Calculated properties

the aqueous cleavage of the Ga-O bond of Ga(OH)2(H2O)-OSi(OH)3 (a cluster model of a silicate of Ga) by HF with H3O⁺, 3 further explicit waters, etchant at 1 mol/L, its parts already together, a path on which the metal first binds the new group by r²SCAN-D4/SMD//B3LYP-D4 (remark: this method missed its lab check; includes the metal's uptake of water; the metal may hold too few waters; forms with a further bridge, which can be much lower, were left out) → Gibbs free energy of the product complex relative to the separated reactants at 25 °C -35.0 kJ mol⁻¹
aqueous cleavage of the Si-O bond of SiF2-O in the ring SiF2O(SiH2O)2 (a cluster model of strained SiO2) by water, associative reaction in pure water with 3 more waters included explicitly by PBE0-D3(BJ)/SMD//B3LYP-D4 (remark: this method missed its lab check) → Gibbs free energy of the product complex relative to the separated reactants at 25 °C -5.1 kJ mol⁻¹
NH3-assisted oxidation by H2O2 in water of the Ge-Si bond in a Ge(SiH3)(OH)2-SiH3 cluster representing SiGe, 3 additional explicit water molecules, 1 M preassociated etchant, stepwise oxidation by r²SCAN-D4/SMD//B3LYP-D4 (remark: this method missed its lab check) → Gibbs free energy of the product complex relative to the separated reactants at 25 °C -429.9 kJ mol⁻¹
Si–N bond cleavage in SiF3-NHSiH3 (a silicon nitride cluster model) by OH⁻ with N(CH3)4⁺ in aqueous solution, extra explicit H2O: 3, etchant: 1 mol/L, preassociated, mechanism: associative by r²SCAN-D4/SMD//B3LYP-D4 (remark: this method missed its lab check) → Gibbs free energy of the product complex relative to the separated reactants at 25 °C -99.7 kJ mol⁻¹
attack of F⁻(aq) that cleaves the In–O linkage in In(OH)2(H2O)–OSi(OH)3 (a molecular model of indium silicate), pathway with the entering group first bound to the metal, at 1 M etchant with 3 more explicit waters by LC-ωPBE-D3(BJ)/SMD//B3LYP-D4 (remark: this method missed its lab check; includes the metal's uptake of water; the metal may hold too few waters; forms with a further bridge, which can be much lower, were left out) → Gibbs free energy of the product complex relative to the separated reactants at 25 °C -6.6 kJ mol⁻¹
aqueous cleavage of the Si-O bond of Si(OH)2-O in the ring Si(OH)2O(Si(OH)2O)2 (a cluster model of strained SiO2) by acid hydrolysis with H3O⁺, 1 M etchant, 3 more waters treated explicitly, associative channel by LC-ωPBE-D3(BJ)/SMD//B3LYP-D4 (remark: this method missed its lab check; probably too high, as the hydronium must stay beside the bond) → Gibbs free energy of the product complex relative to the separated reactants at 25 °C 40.8 kJ mol⁻¹
aqueous cleavage of the Hf-O bond of Hf(OH)3-OY(OH)2(H2O) (a cluster model of doped or mixed HfO2) by acid hydrolysis with H3O⁺, 3 more waters included explicitly, 1 mol dm⁻³ etchant, proceeds by hydrolysis by ωB97M-V/C-PCM//B3LYP-D4 (remark: this method missed its lab check; a structure keeps a stray imaginary mode; includes the metal's uptake of water; the metal may hold too few waters; forms with a further bridge, which can be much lower, were left out) → Gibbs free energy of the product complex relative to the separated reactants at 25 °C -168.9 kJ mol⁻¹
the aqueous cleavage of the Si-Si bond of SiH(SiH3)2-SiH3 (a cluster model of silicon) by water (helped by NH3), 3 further explicit waters, etchant at 1 mol/L, associative path by r²SCAN-D4/SMD//B3LYP-D4 (remark: this method missed its lab check) → Gibbs free energy of the product complex relative to the separated reactants at 25 °C -29.4 kJ mol⁻¹
aqueous cleavage of the Si-Sb bond of SiH2(OH)-SbH2 (a cluster model of antimony-doped silicon) by F⁻, 1 M etchant, 3 more waters treated explicitly, associative channel by DLPNO-CCSD(T)/CBS//B3LYP-D4 plus ωB97M-V/SMD solvation (remark: this method missed its lab check) → Gibbs free energy of the product complex relative to the separated reactants at 25 °C -34.5 kJ mol⁻¹
NH3-assisted hydrolysis of the Si–Si bond in the silicon cluster model SiH2(SiH3)-SiH3 in aqueous solution, 1 M etchant, 3 more waters treated explicitly, associative channel by PBE0-D3(BJ)/SMD//B3LYP-D4 (remark: this method missed its lab check) → Gibbs free energy of the product complex relative to the separated reactants at 25 °C -27.1 kJ mol⁻¹
F⁻ attack on Si(OH)2F-H in water with cleavage of the Si–H bond, 1 M etchant, 3 more waters treated explicitly, associative channel by DLPNO-CCSD(T)/CBS//B3LYP-D4 plus ωB97M-V/SMD solvation (remark: this method missed its lab check) → Gibbs free energy of the product complex relative to the separated reactants at 25 °C -89.3 kJ mol⁻¹
F⁻ attack on a Si(NH2)3-N(CH3)SiH3 cluster representing SiCN with Si–N bond rupture in aqueous medium, 1 M etchant, 3 more waters treated explicitly, associative channel by LC-ωPBE-D3(BJ)/SMD//B3LYP-D4 (remark: this method missed its lab check) → Gibbs free energy of the product complex relative to the separated reactants at 25 °C 17.4 kJ mol⁻¹
the aqueous cleavage of the Si-N bond of SiF3-NHSiH3 (a cluster model of silicon nitride) by HF2⁻, 3 further explicit waters, etchant at 1 mol/L, associative path by LC-ωPBE-D3(BJ)/SMD//B3LYP-D4 (remark: this method missed its lab check) → Gibbs free energy of the product complex relative to the separated reactants at 25 °C -73.6 kJ mol⁻¹
Ge–Ge bond scission in Ge(GeH3)(OH)2-GeH3 (Ge cluster model) by aqueous OH⁻ in the presence of N(CH3)4⁺, extra explicit H2O: 3, etchant: 1 mol/L, preassociated, mechanism: associative by ωB97M-V/SMD//B3LYP-D4 (remark: this method missed its lab check) → Gibbs free energy of the product complex relative to the separated reactants at 25 °C -8.9 kJ mol⁻¹
nucleophilic cleavage by F⁻ of the Si–N bond in the SiF3-NH2 cluster model of Si3N4 in aqueous media, 1 M etchant, 3 more waters treated explicitly, associative channel by r²SCAN-D4/SMD//B3LYP-D4 (remark: this method missed its lab check) → Gibbs free energy of the product complex relative to the separated reactants at 25 °C -64.5 kJ mol⁻¹
the aqueous cleavage of the Si-N bond of Si(NH2)3-N(SiH3)2 (a cluster model of silicon nitride) by H3PO4, 3 further explicit waters, etchant at 1 mol/L, associative path by ωB97M-V/C-PCM//B3LYP-D4 (remark: this method missed its lab check) → Gibbs free energy of the product complex relative to the separated reactants at 25 °C -89.9 kJ mol⁻¹
aqueous cleavage of the Si-Si bond of SiH2(OH)-SiH2BH3⁻ (a cluster model of boron-doped silicon) by OH⁻, 1 M etchant, 3 more waters treated explicitly, associative channel by ωB97M-V/C-PCM//B3LYP-D4 (remark: this method missed its lab check; continuum solvation is poor at so high a charge) → Gibbs free energy of the product complex relative to the separated reactants at 25 °C -111.8 kJ mol⁻¹
the aqueous cleavage of the Si-N bond of Si(NH2)2F-NHSiH3 (a cluster model of silicon nitride) by acetic acid, 3 further explicit waters, etchant at 1 mol/L, associative path by PBE0-D3(BJ)/SMD//B3LYP-D4 (remark: this method missed its lab check) → Gibbs free energy of the product complex relative to the separated reactants at 25 °C -41.2 kJ mol⁻¹
aqueous-phase OH⁻ attack cleaving the Si–O linkage of a SiF3-OB(OH)2 cluster representing borosilicate glass, 1 M etchant, 3 more waters treated explicitly, associative channel by ωB97M-V/SMD//B3LYP-D4 (remark: this method missed its lab check) → Gibbs free energy of the product complex relative to the separated reactants at 25 °C -86.3 kJ mol⁻¹
Ga–O bond-breaking reaction of Ga(OH)2(H2O)-OGa(OH)2(H2O) (Ga2O3 cluster model) in water with NH2OH as the O-nucleophile, pathway with the entering group first bound to the metal, at 1 M etchant with 3 more explicit waters by ωB97M-V/C-PCM//B3LYP-D4 (remark: this method missed its lab check; includes the metal's uptake of water; the metal may hold too few waters; forms with a further bridge, which can be much lower, were left out) → Gibbs free energy of the product complex relative to the separated reactants at 25 °C 1.6 kJ mol⁻¹
the aqueous cleavage of the Si-C bond of SiF3-CH3 (a cluster model of a low-k organosilicate) by F⁻ with NH4⁺, 3 further explicit waters, etchant at 1 mol/L, its parts already together, associative path by ωB97M-V/SMD//B3LYP-D4 (remark: this method missed its lab check) → Gibbs free energy of the product complex relative to the separated reactants at 25 °C -104.4 kJ mol⁻¹
breaking of the Al-O bond by HCl(aq) in aluminum silicate modeled as the cluster Al(OH)2(H2O)-OSi(OH)3, 3 additional explicit water molecules, 1 M preassociated etchant, incoming ligand binds to the metal first by r²SCAN-D4/SMD//B3LYP-D4 (remark: this method missed its lab check; includes the metal's uptake of water; the metal may hold too few waters; forms with a further bridge, which can be much lower, were left out) → Gibbs free energy of the product complex relative to the separated reactants at 25 °C -12.5 kJ mol⁻¹
the aqueous cleavage of the In-As bond of InCl2(H2O)-AsH2 (a cluster model of InAs) by H3PO4, 3 further explicit waters, etchant at 1 mol/L, a path on which the metal first binds the new group by PBE0-D3(BJ)/SMD//B3LYP-D4 (remark: this method missed its lab check; includes the metal's uptake of water; the metal may hold too few waters) → Gibbs free energy of the product complex relative to the separated reactants at 25 °C 35.5 kJ mol⁻¹
the aqueous cleavage of the Si-Si bond of SiH2(OH)-SiH3 (a cluster model of silicon) by OH⁻, 3 further explicit waters, etchant at 1 mol/L, associative path by r²SCAN-D4/SMD//B3LYP-D4 (remark: this method missed its lab check) → Gibbs free energy of the product complex relative to the separated reactants at 25 °C -110.3 kJ mol⁻¹